At the PBEsol level, the (110) face of TeSe (P4/mmm) (11.5 Å film) (remark: doubtful) shows a density of states within about 0.2 eV of the Fermi level of 0.592 states/eV per atom.
According to LDA, the (110) face of MoGeSi (I4mm) (11.5 Å film) has a density of states within about 0.2 eV of the Fermi level of 0.524 states/eV per atom.
At the rev-vdW-DF2 level, an isolated sheet of Zr2WTiSe8 (C2/m) (2 layers) (remark: doubtful) shows a density of states within about 0.2 eV of the Fermi level of 0.471 states/eV per atom.
According to PBE, the (101) surface of TiSb2 (I4/mcm) (8.8 Å film) has a density of states within about 0.2 eV of the Fermi level of 0.698 states/eV per atom.
According to r2SCAN, the (010) face of Ti3SeS2 (Cm) (4.9 Å film) has a density of states within about 0.2 eV of the Fermi level of 0.798 states/eV per atom.
At the PBE level, the (11-20) face of PdZn (R-3m) (4.2 Å film) shows a density of states within about 0.2 eV of the Fermi level of 0.402 states/eV per atom.
According to PBEsol, the (100) face of NiSi (Pmmn) (4.4 Å film) has a density of states within about 0.2 eV of the Fermi level of 0.337 states/eV per atom.
According to PBEsol, NbVN2 (P-6m2) has a density of states within about 0.2 eV of the Fermi level of 0.312 states/eV per atom and a mean Fermi velocity of 3.260 10⁵ m/s.
At the r2SCAN level, the (001) face of CoPd (C2/m) (8.7 Å film) shows a density of states within about 0.2 eV of the Fermi level of 0.786 states/eV per atom, a spin polarisation near the Fermi level of -66.40 % and a largest spin moment on one atom of 2.166 μB.
According to LDA, an isolated sheet of Zn3SiSe (P3m1) (3 layers) has a density of states within about 0.2 eV of the Fermi level of 0.179 states/eV per atom.
According to PBE, InBi (P4/nmm) has a density of states within about 0.2 eV of the Fermi level of 0.281 states/eV per atom and a mean Fermi velocity of 6.010 10⁵ m/s.
At the PBE level, a (001) film of Ca2CuO3 (about 12 Å thick, with Mg for the outermost Ca) (remark: doubtful) shows a density of states within about 0.2 eV of the Fermi level of 0.118 states/eV per atom.
At the PBE level, the (110) face of Ta2CuAl (Pmmm) (4.6 Å film) shows a density of states within about 0.2 eV of the Fermi level of 1.234 states/eV per atom.
At the PBEsol level, the (0001) face of Pt2Si3 (P6_3/mmc) (12.0 Å film) shows a density of states within about 0.2 eV of the Fermi level of 0.301 states/eV per atom.
At the LDA level, the (010) face of TaAl (Cmmm) (10.5 Å film) shows a density of states within about 0.2 eV of the Fermi level of 0.609 states/eV per atom.
According to PBEsol, GaBSb2 (R3m) (remark: doubtful) has a density of states within about 0.2 eV of the Fermi level of 0.066 states/eV per atom.
According to WC, a (10-10) slab of SrIn2 (about 9 Å thick, with Bi for the outermost In) (remark: doubtful) has a density of states within about 0.2 eV of the Fermi level of 0.360 states/eV per atom.
According to PBEsol, the (110) surface of tetragonal LaC2 (I4/mmm) (8.3 Å film) has a density of states within about 0.2 eV of the Fermi level of 0.315 states/eV per atom.
At the LDA level, the (110) face of TiN (10.5 Å film) shows a density of states within about 0.2 eV of the Fermi level of 0.466 states/eV per atom.
According to PBE, a (100) film of HfSi (about 10 Å thick) has a density of states within about 0.2 eV of the Fermi level of 0.510 states/eV per atom.
According to PBEsol, the (001) face of TaSi2 (Fddd) (13.0 Å film) has a density of states within about 0.2 eV of the Fermi level of 0.612 states/eV per atom.
At the LDA level, the (100) surface of FeNiB2 (Pmn21) (4.6 Å film) (remark: doubtful) shows a density of states within about 0.2 eV of the Fermi level of 0.513 states/eV per atom.
According to WC, epsilon-Ag3Sn (Pmmn) has a density of states within about 0.2 eV of the Fermi level of 0.258 states/eV per atom.
At the r2SCAN level, the (100) surface of W2MoGe2Si4 (Fmm2) (9.2 Å film) shows a density of states within about 0.2 eV of the Fermi level of 0.515 states/eV per atom.
At the LDA level, a (11-20) slab of NbN (about 9 Å thick) shows a density of states within about 0.2 eV of the Fermi level of 0.577 states/eV per atom.
At the AM05 level, TaP4 (P4/mmm) shows a density of states within about 0.2 eV of the Fermi level of 0.389 states/eV per atom.
At the optB88-vdW level, the (100) face of SrPd2Ge2 (I4/mmm) (4.4 Å film) shows a density of states within about 0.2 eV of the Fermi level of 0.712 states/eV per atom.
According to WC, W2MoSi6 (Fmmm) has a density of states within about 0.2 eV of the Fermi level of 0.076 states/eV per atom.
At the r2SCAN level, the (010) face of FeCo2Pt (C2/m) (7.7 Å film) shows a density of states within about 0.2 eV of the Fermi level of 0.872 states/eV per atom, a spin polarisation near the Fermi level of -73.33 % and a largest spin moment on one atom of 3.148 μB.
According to PBEsol, a (100) film of SrAl4 (about 11 Å thick, with Sn for the outermost Al) has a density of states within about 0.2 eV of the Fermi level of 0.460 states/eV per atom.
At the PBE level, the (110) face of PbBi (P4/mmm) (15.0 Å film) shows a density of states within about 0.2 eV of the Fermi level of 0.646 states/eV per atom.
At the PBE level, the (100) face of TiSi (Cmmm) (7.2 Å film) shows a density of states within about 0.2 eV of the Fermi level of 0.711 states/eV per atom.